Computed values

crystal & system & theory & remark & ΔE$_{r}$ (each adsorbed species calculated separately) [eV] \\
\hline
Al(C$_{2}$H$_{5}$)I$_{2}$* → Al(C$_{2}$H$_{5}$)I* + I* over the clean Al-terminated D023-ZrAl$_{3}$(110) surface & - & rev-vdW-DF2 & this method puts whole depositions too far uphill & -0.24 \\
the reaction CO* → C* + O* on Ir(111) precovered with 7.8 CO per nm² & 1.03 nm² cell & optB88-vdW//rev-vdW-DF2 & not checked against measurements; the layer rearranges into a higher form than its reference, and a lower one may exist & 1.53 \\
SiI$_{3}$OCH(CH$_{3}$)$_{2}$* → CH$_{3}$CH(CH$_{3}$)O* + SiI$_{3}$* on TiSi$_{2}$(021) (C49, Si-term., a < c < b) & - & rev-vdW-DF2 & not checked against measurements; the surface itself rearranges; an adsorbate has partly split & -1.49 \\
the reaction HCOOH* → COOH* + H* on Rh(211) precovered with 1.7 acac per nm² & 1.78 nm² cell, acac: acetylacetonate & r²SCAN+rVV10//rev-vdW-DF2 & not checked against measurements; the slab's lower magnetic state isn't used & -1.05 \\